First-principles data

r2SCAN meta-GGA run on molybdenum hemicarbide (space group No. 60), Cu_Mo finished: Bader charge on Cu = 0.32 e, μ(Cu) = 0.0 μB, V_rel = -2.1 Å³, closest Cu-C contact = 2.08 angstrom
r2SCAN meta-GGA run on an extra Cu atom in amorphous ZrSiO4, charge +2, mean over cells (remark: a learned potential made the glass) finished: Bader charge of copper (Cu) at the beginning of the diffusion hop = 1.21 e, total spin moment at the initial state (IS) of the hop = 1 μB, nearest-neighbor distance of Cu in the initial state of migration = 1.84 angstrom, glass strain energy at the initial minimum of the migration path = 2.25 eV
r2SCAN meta-GGA run on Cu atom dissolved interstitially in amorphous GeO2, charge +2, mean over cells' lowest sites (remark: a learned potential made the glass) finished: Bader charge of Cu = 1.28 e, net spin moment = 1 μB
r2SCAN meta-GGA run on interstitial metal atom, Cu, in a-SiN:H with hydrogen concentration of 20 at.%, charge +1, mean over cells (remark: the glass is a bond-switching model) finished: Bader charge of Cu at the migration saddle point = 0.61 e, net spin moment at the transition state of migration = 0 μB, NN distance of Cu (migration transition state, TS) = 1.90 angstrom, strain energy of the amorphous host at the migration saddle point = 0.77 eV
r2SCAN meta-GGA run on Cu at an Ta site in a-Ta50N32O18, mean over sites (remark: a learned potential made the glass) finished: Bader charge of Cu = -0.03 e, volume assigned to copper by Bader partitioning of the charge density = 12.7 Å³, magnetic moment per Cu atom = 0.0 μB, shortest interatomic distance from Cu = 2.03 angstrom
r2SCAN meta-GGA run on Cu atom dissolved interstitially in amorphous Al3O3N, charge +1, mean over cells (remark: a learned potential made the glass) finished: Bader charge of Cu at the migration saddle point = 0.52 e, net spin moment at the transition state of migration = 0 μB, NN distance of Cu (migration transition state, TS) = 1.85 angstrom, strain energy of the amorphous host at the migration saddle point = 1.73 eV
r2SCAN+rVV10 run on single Cu atom on unsupported 1H-phase WSe2 monolayer with a W vacancy and three of the Se atoms bonded to it also missing, cut from the upper face, where it lands from below finished: Bader charge of Cu = 0.28 e, Hirshfeld spin moment of Cu = 0.04 μB, net spin moment = 1 μB, shortest copper–selenium distance = 2.29 angstrom, shortest copper–tungsten distance = 2.81 angstrom
r2SCAN meta-GGA run on Cu at an Ni site in a-Ni60Nb40, mean over sites (remark: a learned potential made the glass) finished: Bader charge of Cu = -0.57 e, volume assigned to copper by Bader partitioning of the charge density = 13.3 Å³, magnetic moment per Cu atom = 0.0 μB, shortest interatomic distance from Cu = 2.34 angstrom
DFT (PBEsol) run on cobalt metal (space group No. 194), brittle cleavage along a (0001) sheet of Cu solutes occupying Co lattice sites, 4.78 Cu per nm² or 1 per 4 primitive cells of the plane, neutral cell, cut between atomic planes 1.98 Å apart, with Cu on the relaxed surface after cleaving finished: Bader charge on Cu = -0.12 e, closest Cu-Co contact = 2.463 angstrom, vertical position of Cu with respect to the outermost host atom (positive outward) = 0.17 angstrom, μ(Cu) = 0.08 μB
r2SCAN+rVV10 run on lone copper adatom on suspended monolayer graphene with a carbon monovacancy, where it lands finished: Bader charge of Cu = 0.61 e, Hirshfeld spin moment of Cu = 0.31 μB, net spin moment = 1 μB, shortest copper–carbon distance = 1.85 angstrom
r2SCAN meta-GGA run on Cu atom dissolved interstitially in amorphous Si3N4, charge +2, mean over cells' lowest sites (remark: a learned potential made the glass; the guest binds to a flaw of the glass in some cells) finished: Bader charge of Cu = 0.88 e, net spin moment = 1 μB
r2SCAN meta-GGA run on tungsten hemicarbide (space group No. 162), copper diffusing by the vacancy mechanism, on W's site, paired with a vacancy of W finished: Q_Bader(Cu), lowest-energy state = 0.42 e, m_Cu, lowest-energy state = 0.0 μB, relaxation volume in the lowest-energy state = -6.2 Å³, d_min(Cu-C) in the lowest-energy configuration = 1.99 angstrom
r2SCAN meta-GGA run on Cu atom dissolved interstitially in amorphous Si4O5N2, charge +1, mean over cells (remark: a learned potential made the glass) finished: Bader charge of Cu at the migration saddle point = 0.74 e, net spin moment at the transition state of migration = 0 μB, NN distance of Cu (migration transition state, TS) = 2.01 angstrom, strain energy of the amorphous host at the migration saddle point = 0.56 eV
r2SCAN on r2SCAN+rVV10 geometries run on bare Cu(111), surface Cu atom (bonded to 9 Cu, and to C of the adsorbate; 0.1 Å above the adsorbate-free surface's top heavy atom; Cu-Cu 2.50 to 2.59 Å, Cu-adsorbate C 2.40 Å; one of 2 alike) beside reacted Cr(CO)6 (split into C5CrO5 (on Cu) and CO (on Cu)), coverage 1.14 per nm² (remark: other products may be lower) finished: atoms-in-molecules (AIM) charge on Cu in the ground state = 0.08 e, Bader charge on core-ionised Cu, counting the hole's positive charge = 0.57 e, full span of initial-state Cu 2p3/2 XPS shifts within the set of like atoms (highest − lowest) = 0.10 eV
r2SCAN meta-GGA run on ZrC (space group Fm-3m), Cu on Zr's site finished: Bader charge on Cu = 0.69 e, μ(Cu) = 0.37 μB, V_rel = -3.4 Å³, closest Cu-C contact = 2.39 angstrom
r2SCAN meta-GGA run on HfC (space group Fm-3m), Cu migration by the interstitial mechanism finished: Q_Bader(Cu), lowest-energy state = 0.09 e, m_Cu, lowest-energy state = 0.0 μB, relaxation volume in the lowest-energy state = 16.1 Å³, d_min(Cu-C) in the lowest-energy configuration = 2.04 angstrom, d_min(Cu-Hf) in the lowest-energy configuration = 2.29 angstrom
r2SCAN meta-GGA run on Al1 N1 Ti2 (space group No. 194), Cu_N finished: Bader charge on Cu = -1.48 e, μ(Cu) = 0.0 μB, V_rel = 16.9 Å³, closest Cu-Ti contact = 2.29 angstrom
r2SCAN meta-GGA run on Cu dissolved interstitially in a-SiCN:H with 39% H, charge +1, mean over cells' lowest sites (remark: the glass is a bond-switching model) finished: Bader charge of Cu = 0.49 e, net spin moment = 0 μB
r2SCAN meta-GGA run on Cu atom dissolved interstitially in amorphous Y2O3, charge 0, mean over cells (remark: a learned potential made the glass; charge or spin leaves the guest in some cells) finished: Bader charge of Cu at the migration saddle point = 0.42 e, net spin moment at the transition state of migration = 1 μB, NN distance of Cu (migration transition state, TS) = 1.88 angstrom, strain energy of the amorphous host at the migration saddle point = 0.81 eV
r2SCAN (VASP) run on GaAs (space group F-43m), interstitial Cu at the antiphase boundary on (110), after sliding sideways from the ideal structure, charge +1 finished: QTAIM charge of Cu at the energetically most favorable site in the fault = 0.2 e, minimum Cu–As separation for the most stable site within the fault = 2.406 angstrom, Bader charge on Cu in the bulk-like region far from the fault = 0.3 e, minimum Cu–As distance far from the fault plane = 2.492 angstrom
r2SCAN on r2SCAN+rVV10 geometries run on Cu2O(111) (clean surface), surface Cu atom (bonded to O; 1.2 Å below the surface's top heavy atom; one of 4 alike) (remark: another termination may be more stable; the surface is metastable, as it has a lower form) finished: atoms-in-molecules (AIM) charge on Cu in the ground state = 0.31 e, Bader charge on core-ionised Cu, counting the hole's positive charge = 0.80 e
r2SCAN meta-GGA run on Cu atom dissolved interstitially in amorphous WO3, charge +2, mean over cells (remark: a learned potential made the glass) finished: Bader charge of copper (Cu) at the beginning of the diffusion hop = 1.36 e, total spin moment at the initial state (IS) of the hop = 1 μB, nearest-neighbor distance of Cu in the initial state of migration = 1.85 angstrom, glass strain energy at the initial minimum of the migration path = 1.08 eV
r2SCAN meta-GGA run on isolated Cu atom dissolved in compacted a-SiO2, charge 0, mean over cells (remark: the glass is a bond-switching model) finished: Bader charge of Cu at the migration saddle point = 0.27 e, net spin moment at the transition state of migration = 1 μB, NN distance of Cu (migration transition state, TS) = 2.09 angstrom, strain energy of the amorphous host at the migration saddle point = 0.47 eV
r2SCAN meta-GGA run on RuAl (space group Pm-3m), Cu migration by the vacancy mechanism, on Ru's site, paired with a vacancy of Ru finished: Q_Bader(Cu), lowest-energy state = -0.74 e, m_Cu, lowest-energy state = 0.0 μB, relaxation volume in the lowest-energy state = -2.0 Å³, d_min(Cu-Al) in the lowest-energy configuration = 2.61 angstrom, d_min(Cu-Ru) in the lowest-energy configuration = 2.89 angstrom